First-principles data

## PbFCl-type barium fluoroiodide, temperature: 300
HSE06 results
largest principal value of the lattice thermal conductivity tensor at 300 K (HSE06, phonon BTE): 1.47 W m⁻¹ K⁻¹
HSE06-BTE average κ$_{lat}$ at 300 K with no isotope scattering: 1.23 W m⁻¹ K⁻¹
relative contribution of four-phonon processes to the scattering of heat-carrying modes at 300 K, from the Boltzmann transport equation with HSE06: 16.2 %
phonon mean-free-path at a normalised accumulated thermal conductivity of 0.5 at 300 K (Peierls–Boltzmann equation, HSE06): 5.6 nm
lattice thermal conductivity along the a axis at 300 K from the Boltzmann transport equation with HSE06: 1.47 W m⁻¹ K⁻¹
HSE06 phonon thermal conductivity in the b direction at 300 K from Boltzmann transport theory: 1.47 W m⁻¹ K⁻¹

## orthorhombic CoLa$_{2}$O$_{4}$
HSE06 results
calculated E$_{g}$: 3.07 eV

## SnCaF$_{4}$ (P4/nmm, no. 129)
r2SCAN results
volume per atom: 14.9 A^3/atom

## Sc$_{3}$Se(130) (Cmcm, no. 63)
r2SCAN results
electron work function: 3.21 eV

## SnInO$_{3}$ (P-31m, no. 162)
evGW0 from r2SCAN results
evGW0 direct band gap: 3.03 eV

## germanium monosulfide (Cmcm, no. 63)
r2SCAN+D4 results
net spin moment: 0.00 μB/atom

## Bi$_{2}$OsSc$_{6}$ (P-62m, no. 189)
PBEsol with the coupling to phonons, with spin-orbit coupling results
Sommerfeld coefficient with SOC: 30.33 mJ/(mol K²)

## ottemannite Sn2S3 (Pnma)
HSE06+D3 results
calculated E$_{g}$: 1.06 eV
measured: band gap = 1.09 eV

## CaMgBi (P4/nmm)
r2SCAN+rVV10, for the best-conducting or the mean polarisation results
remark: above a zero of ε1 at 1.10 eV that is too damped to count
E$_{pl}$ of the lowest plasmon mode (best-conducting or average polarization): 12.26 eV

## Cu2MgSnSe4 (I-4)
r2SCAN results
D$_{calc}$: 5.07 g/cm^3
decomposition energy (negative if stable): 21 meV/atom
atomisation energy per atom: 3.47 eV per atom
measured: Cu2MgSnSe4 (tetragonal, I-42m): density = 5.197 g/cm³ (polycrystal, calculated from X-ray cell)

## Li2Cu3Ge (R-3m)
r2SCAN results
hyperbolic window width ΔE: 0.00 eV
C*: 5
CIE L*: 83
a* value: 2
b* (yellowness/blueness): 4
lowest of the three principal plasma energies: 5.02 eV

## Al$_{2}$Zr$_{3}$O(310) (P4$_{1}$32, no. 213)
r2SCAN results
surface energy γ: 1.85 J/m²

## LiMgPdSn (F-43m)
the Boltzmann equation for a metal (on r2SCAN's electron-phonon coupling, with PBEsol's spin-orbit correction) results
electron mean free path λ at 300 K (r2SCAN, with any SOC correction): 14.8 nm
phonon-limited electrical resistivity at 300 K: 8.62 micro-ohm cm
ρ(300 K) for 8 nm × 8 nm wire (r2SCAN, SOC-corrected where applicable): 21.6 micro-ohm cm
τ$_{Drude}$ (300 K, r2SCAN, SOC-corrected where applicable): 13.6 fs
ρ$_{max}$/ρ$_{min}$ over directions (r2SCAN, SOC-corrected where applicable): 1.00
ρ$_{ph}$(300 K) along the best-conducting direction (r2SCAN, SOC-corrected where applicable): 8.62 micro-ohm cm

## double perovskite RhZnLa$_{2}$O$_{6}$
r2SCAN results
calculated E$_{g}$ (direct): 0.21 eV

## wurtzite aluminum nitride
a thermal average over PBEsol's bands (fitted to HSE06's) results
electron conductivity effective mass (HSE06): 0.313 m₀

## cadmium diphosphide (I4$_{1}$22, no. 98)
r2SCAN's bands fitted to HSE06's (with spin-orbit coupling) results
E$_{g}$ of the adopted band structure in HSE06 with spin-orbit interaction: 1.39 eV

## hafnium tin carbide MAX phase
r2SCAN results
volume per atom: 17.3 A^3/atom

## zircon-type ZrSiO$_{4}$
r2SCAN results
optical dielectric constant calculated with r2SCAN: 3.88
measured: electronic permittivity = 3.84 (zircon, above 10^12 Hz)

## ordered Ag$_{2}$Te$_{0.5}$Se$_{2.5}$ (Pm, no. 6)
r2SCAN+rVV10 results
volume per atom: 23.1 A^3/atom

## CeCs$_{2}$O$_{3}$ (Cmc2$_{1}$, no. 36)
DD-r2SCANH with spin-orbit coupling results
DD-r²SCANH direct–fundamental gap difference E$_{g}$,dir − E$_{g}$: 0.06 eV

## Cu$_{15}$Ca$_{2}$Li$_{2}$(01-11) (R-3m, no. 166)
r2SCAN results
surface energy γ: 1.30 J/m²

## wurtzite-derived Mg2SbN3 (Cmc21)
an optimally tuned hybrid (PBE-based) results
tuned short-range exact-exchange mixing parameter: 23.9 %
Wannier spread Ω of the orbital used for tuning: 1.49 Å²

## Bi$_{2}$NiTi$_{4}$ (I4/mcm, no. 140)
r2SCAN+rVV10 results
plasma frequency anisotropy ω$_{p}$,mid/ω$_{p}$,max along the principal axes: 1
solar absorptance of a flat surface: 45 %
luminous transmittance in daylight (10 nm film): 23 %
plasmonic quality factor −ε$_{1}$/ε$_{2}$ at 633 nm: 0.00
R at 633 nm: 53 %
difference in reflectivity between polarization directions at a wavelength of 633 nm: 1 points

## B2 RhHf(221)
r2SCAN results
surface energy γ: 1.80 J/m²

## Y2Se3 (Fddd)
HSE06 results
calculated E$_{g}$ (direct): 2.11 eV

## Ti$_{2}$La$_{3}$LiO$_{9}$ (P2$_{1}$/c, no. 14)
r2SCANh results
calculated E$_{g}$ (direct): 4.11 eV
calculated band-gap energy (incl. SOC): 4.11 eV
D$_{calc}$: 6.05 g/cm^3
decomposition energy (negative if stable): -4 meV/atom

## ordered Ta$_{0.5}$Nb$_{0.5}$C (R-3m, no. 166)
Eliashberg theory (on r2SCAN's linear response, with PBEsol's spin-orbit correction) results
intrinsic coherence length ξ$_{0}$ (r²SCAN, SOC-corrected where applicable): 44 nm
electron–phonon coupling constant times mean square phonon energy (r2SCAN, including any spin–orbit correction): 1264 meV²
ω$_{ln}$: 22.9 meV

## ordered AgGaTe$_{0.5}$Se$_{1.5}$ (C2, no. 5)
strained cells' levels (r2SCAN, without spin-orbit coupling) results
deformation potential constant E$_{1}$ for electrons: 5.7 eV

## InSiS$_{3}$(010) (P1, no. 1)
r2SCAN+rVV10 results
surface energy γ: 0.48 J/m²

## calcium ferrite-type Ti$_{2}$NaO$_{4}$
r2SCAN results
shear modulus: 88 GPa
elastic modulus (E): 222 GPa

## ordered ZnTe$_{0.875}$S$_{0.125}$ (F-43m, no. 216)
a calculation of effective masses (r2SCAN on HSE06's structure, without spin-orbit coupling) results
VB1–VB2 splitting at the VBM: 0.00 eV

## TaNaN$_{2}$ (Cm, no. 8)
HSE06 results
net spin moment: 0.00 μB/atom